Simulation summary

| Compound | Method | Remark | Thermochemical threshold energy at 0 K [eV] |
|---|---|---|---|
| O2CH⁻ formation from gaseous Ni(O2CH)2 by electron-induced ion-pair dissociation, leaving Ni(O2CH)⁺ | ωB97M-V//ωB97X-D3(BJ) | not checked against measurements; a ground state's spin is unsure | 9.01 |
| gas-phase ion-pair formation e⁻ + Ta(NtBu)(NEtMe)2 → Ta(NEtMe)2⁺ (rearranged) + NtBu⁻ + e⁻ | r²SCAN-D4//ωB97X-D3(BJ) | not checked against measurements; a ground state's spin is unsure | 10.90 |